Computed values

DFT-PBEsol predicts that Ga2BP3 (Imm2) (remark: doubtful) has a static ε_r of 12.2.
MGGAC gives Nb₂PdS₄Se₂ (C2/m) a density of electronic states g(E) within roughly 0.4 eV on either side of the Fermi level of 0.145 states/eV per atom.
vdW-DF-cx gives AgBa₂CuP₂ (P6̄m2) an E_form of -0.79 eV atom⁻¹.
DFT-PBEsol predicts that Tl3VSe4 (I-43m) has a theoretical band gap of 1.52 eV.
DFT-PBEsol predicts that PRuY₂ (Amm2) has a density of electronic states g(E) within roughly 0.2 eV on either side of the Fermi level of 0.540 states/eV per atom, an avg. Fermi velocity v_F of 3.332 10⁵ m/s, a modulus of rigidity (Hill average) of 46.27 GPa, a Young's modulus E in the Hill approximation of 120.9 GPa, a direction-averaged Drude plasma frequency of 2.973 eV and a ρ × λ (directional average) of 21.75 10⁻¹⁶ Ω m².
DFT-PBEsol gives Rb3Al2GaBi3H3 (R3) a V/N of 27.3 A^3/atom.
PET-OMAD-S (machine-learned potential) predicts that In₅Sr (P6/mmm) has a lowest q = 0 optical phonon frequency ν_opt (minus sign if imaginary) of 39.38 cm-1.
LAK predicts that Ti4IrCu3 (P4mm) has a theoretical band gap of 0.00 eV.
SevenNet-l3i5 (machine-learned potential) gives BaO₃Sb (R3̄) a V/N of 15.8 A^3/atom.
DFT-PBEsol predicts that Mg3Se2Te (Imm2) has a V/N of 28.4 A^3/atom.
DFT (r2SCAN) gives InSc2Al2N5 (Imm2) an E_form of -1.34 eV atom⁻¹.
PET-MAD-S 1.6 (machine-learned potential) gives Au₂GeHgTe₄ (I4̄2m) (+0.5% uniaxial strain along [100]) (remark: without LO-TO splitting) a top zone-centre optical mode of 201 cm-1.
DFT-PBEsol gives B20 cobalt monosilicide (P2₁3) (-2.4% uniaxial strain along [110]) a V/N of 10.4 A^3/atom.
rVV10 gives HfS₇SeSn₃ (P3m1) a direction-averaged hole mass m_h (harmonic mean) of 0.532 m₀, a modulus of rigidity (Hill average) of 21.28 GPa, a Young's modulus E in the Hill approximation of 53.50 GPa, a C11 of 118.5 GPa and a C12 of 31.01 GPa.
BEEF-vdW gives Mo₂SSe₂Te₃W (Cm) (remark: doubtful) an electron effective mass m* of 0.74 m₀.
DFT (r2SCAN) gives Ag₂BiCl₆K (R3̄) a ρ_calc of 3.633 g/cc, a mean nearest-neighbour (NN) spacing of 2.763 Å, a unit-cell edge length a of 6.938 Å, a unit-cell parameter c of 22.25 Å and an average distance from Ag to its 3 nearest neighbors of 2.717 Å.
hybrid DFT (HSE06) predicts that K2PtS2 (Immm) (+3% biaxial strain in the (010) plane, other dimensions held) has a theoretical band gap of 2.29 eV.
DFT (r2SCAN) gives KTl2InBr4 (P2/m) (-1.6% biaxial strain in the (100) plane) an ε_∞ (isotropic average) of 4.237 and a static refractive index n(0) averaged over directions of 2.058.
DFT (r2SCAN) predicts that STeZn₂ (P3m1) (+3% uniaxial strain along [11-20]) has a lowest q = 0 optical phonon frequency ν_opt (minus sign if imaginary) of 36.41 cm-1.
DFT-PBEsol gives Li2RaPbSe4 (I-42m) a C13 of 22.08 GPa, a C33 of 39.92 GPa, a C44 of 14.61 GPa, a Poisson's ratio (Hill) of 0.298, a longitudinal sound speed in the polycrystalline material of 3.046 km s⁻¹ and a transverse wave speed c_T in a polycrystalline solid of 1.634 km s⁻¹.
r2SCAN0 predicts that Ga2SbBi (P-4m2) has a theoretical band gap of 0.45 eV.
DFT-PBEsol predicts that Cu₂InY₂ (Immm) (on the lattice of Y2Ir2In) has a density of electronic states g(E) within roughly 0.2 eV on either side of the Fermi level of 0.780 states/eV per atom, a direction-averaged Drude plasma frequency of 3.933 eV and a ρ × λ (directional average) of 14.41 10⁻¹⁶ Ω m².
SCAN predicts that Cl₆Cs₂LiSc (Fm3̄m) (remark: doubtful: it includes the strain energy of another functional's geometry) has an E_form of -2.42 eV atom⁻¹.
DFT (r2SCAN) gives AuPtSr₂ (P4/mmm) an E_form of -0.81 eV atom⁻¹.